{"formula": "LuO3", "sg": "Cmcm", "case": "+2% biaxial strain in (001), no Poisson relaxation", "xc": "hybrid DFT (HSE06)", "calculated band gap E_g [eV]": 0.00}
{"formula": "Mg3Cd3S4Te2", "sg": "P3m1", "case": "in the unit cell of Mg3Zn3S4Te2", "xc": "DFT-PBEsol", "calculated band gap E_g [eV]": 0.43}